Simulation summary

Task: estimate the rev-vdW-DF2 result for tetragonal Sn₂CuO₃ in P4mm, No. 99.
Answer: mean density of states in a window of roughly ±0.4 eV centred on EF 0.294 states/eV per atom

Task: estimate the vdW-DF result for tetragonal GaRhZr₄ in P4/mcc, No. 124.
Answer: mean density of states in a window of roughly ±0.4 eV centred on EF 1.230 states/eV per atom

Q: What does WC give for tetragonal AlIn₅P₂As₄ in P4mm, No. 99 (+2% uniaxial deformation along [110])?
A: The mean density of states in a window of roughly ±0.4 eV centred on EF is 0.461 states/eV per atom.

Q: What does SOGGA11 give for TiTa2W8 in C2/m?
A: The mean density of states in a window of roughly ±0.4 eV centred on EF is 0.547 states/eV per atom.

Q: What does r2SCAN+rVV10 give for Ge8Bi2AsP3 in Pm (on the lattice of Sn8Bi2AsP3)?
A: The mean density of states in a window of roughly ±0.4 eV centred on EF is 0.315 states/eV per atom.

Task: estimate the r2SCAN-L result for orthorhombic Ag₂B in Immm, No. 71 (at 4 GPa).
Answer: mean density of states in a window of roughly ±0.4 eV centred on EF 0.420 states/eV per atom

Q: What does BLYP give for trigonal Ta₃TiSi₂C₆ in P3m1, No. 156?
A: The mean density of states in a window of roughly ±0.4 eV centred on EF is 0.270 states/eV per atom.

Q: What does HSEsol give for cubic Au₃LaO₄ in Pm3̄n, No. 223?
A: The mean density of states in a window of roughly ±0.4 eV centred on EF is 0.245 states/eV per atom.

Q: What does GGA-PBEsol give for HfWN2 in P-6 (-1.6% biaxial strain in the (10-10) plane)?
A: The mean density of states in a window of roughly ±0.4 eV centred on EF is 0.153 states/eV per atom, the total energy per atom referenced to zero strain is 11.43 meV per atom and the mean biaxial stress (tension positive) is -10.13 GPa.

Task: estimate the GGA-PBEsol result for cubic W₂Ta₁₂TiZr in Fm3̄, No. 202 (+1% uniaxial deformation along [110]).
Answer: mean density of states in a window of roughly ±0.4 eV centred on EF 1.015 states/eV per atom, total energy per atom referenced to zero strain 0.664 meV per atom and uniaxial stress (+ tensile, − compressive) 1.255 GPa

Task: estimate the r²SCAN result for monoclinic SnIrTe₄ in C2/m, No. 12.
Answer: mean density of states in a window of roughly ±0.4 eV centred on EF 0.432 states/eV per atom

Task: estimate the LDA result for trigonal Pt₂Zr₂Se₇Te in P3m1, No. 156 (shear strain of +3.6% between the [11̄00] and [112̄0] directions).
Answer: mean density of states in a window of roughly ±0.4 eV centred on EF 0.253 states/eV per atom

Task: estimate the BEEF-vdW result for trigonal Ru₂MoTi₃ in P3̄m1, No. 164.
Answer: mean density of states in a window of roughly ±0.4 eV centred on EF 0.795 states/eV per atom

Q: What does HSE give for BaCa2Ag3O6 in C2/m (on the lattice of BaSr2Ag3O6)?
A: The mean density of states in a window of roughly ±0.4 eV centred on EF is 0.130 states/eV per atom.

Task: estimate the GGA-PBEsol result for hexagonal Al₃IrTa₂ in P6₃/mmc, No. 194 (at 8 GPa).
Answer: mean density of states in a window of roughly ±0.4 eV centred on EF 0.503 states/eV per atom

Task: estimate the LDA result for monoclinic In₅Te₆ in C2/m, No. 12 (biaxial ε∥ = -1.5%, (010) plane).
Answer: mean density of states in a window of roughly ±0.4 eV centred on EF 0.310 states/eV per atom

Q: What does LDA give for trigonal SnMo₂WSe₈ in P3m1, No. 156?
A: The mean density of states in a window of roughly ±0.4 eV centred on EF is 0.231 states/eV per atom.

Q: What does GGA-PBEsol give for cubic GaV₄S₈ in F4̄3m, No. 216?
A: The mean density of states in a window of roughly ±0.4 eV centred on EF is 0.640 states/eV per atom.

Task: estimate the GGA-PBEsol result for Fe3PdNi12 in P4/mmm (+4.5% shear strain between [001] and [110]).
Answer: mean density of states in a window of roughly ±0.4 eV centred on EF 1.000 states/eV per atom, spin polarisation of the electronic states near the Fermi level -53.13 %, maximum local spin moment 2.831 μ_B, total energy per atom referenced to zero strain 9.799 meV per atom and shear stress component 6.380 GPa

Task: estimate the LDA result for monoclinic In₄PdNi₃Sr₄ in Pm, No. 6.
Answer: mean density of states in a window of roughly ±0.4 eV centred on EF 0.650 states/eV per atom

Q: What does GFN1-xTB (tight binding) give for orthorhombic W₃VSe₈ in Pmm2, No. 25 (under biaxial strain of -1.5% in the (010) plane, other dimensions fixed)?
A: The mean density of states in a window of roughly ±0.4 eV centred on EF is 0.423 states/eV per atom, the total energy per atom referenced to zero strain is 4.255 meV per atom and the mean biaxial stress (tension positive) is -2.611 GPa.

Task: estimate the BEEF-vdW result for tetragonal Al₃Cu₇Ru₂ in I4̄m2, No. 119 (biaxial ε∥ = +2%, (001) plane).
Answer: mean density of states in a window of roughly ±0.4 eV centred on EF 0.446 states/eV per atom, spin polarisation of the electronic states near the Fermi level -3.93 % and maximum local spin moment 0.261 μ_B

Task: estimate the r2SCAN-L result for Ta5C6 in Cmmm (on the lattice of Ta5B6).
Answer: mean density of states in a window of roughly ±0.4 eV centred on EF 0.336 states/eV per atom

Q: What does TM give for monoclinic AgAlMo₈Nb₄Ti₂ in C2/m, No. 12?
A: The mean density of states in a window of roughly ±0.4 eV centred on EF is 0.999 states/eV per atom.